First-principles data

With r²SCAN+rVV10, we obtain for ZrCl<sub>4</sub> adsorbed on a fluorinated anatase TiO<sub>2</sub>(001) surface with 4.7 F per nm² in terminal (singly coordinated) sites (undissociated, 0.78 molecules/nm²) (remark: the real surface's reconstruction is left out) a min. d(Cl–Ti), adsorbate Cl to surface Ti of 2.42 Å, a min. d(Zr–O), adsorbate Zr to surface O of 2.11 Å and a maximum adsorption-induced Zr–Cl bond length change of 0.312 Å.
With r²SCAN+rVV10, we obtain for Ti(0001) with adsorbed SiHCl<sub>3</sub> and no other surface species or termination layer (undissociated, 0.84 molecules/nm²) (remark: the slab's magnetism is unchecked; the slab's magnetism is probably much exaggerated; at best metastable, as a reacted form is lower in r2SCAN+rVV10) a min. d(Cl–Ti), adsorbate Cl to surface Ti of 3.00 Å, a maximum adsorption-induced Si–Cl bond length change of 0.013 Å and a maximum adsorption-induced Si–H bond length change of 0.001 Å.